DFT results

crystal & system & method & Sc 4s share of the extra electron's orbital in the relaxed anion [%] & Sc 3d share of the extra electron's orbital in the relaxed anion [%] & share of the extra electron's orbital in the relaxed anion that lies outside the free atoms' occupied shells [%] & root-mean-square radius of the extra electron's orbital in the relaxed anion [Å] \\
\hline
gaseous Sc(NH2)(NEtMe)2 & name: amidobis(ethylmethylamido)scandium & ωB97M-V//ωB97X-D3(BJ) & 35 & 30 & 29 & 2.7 \\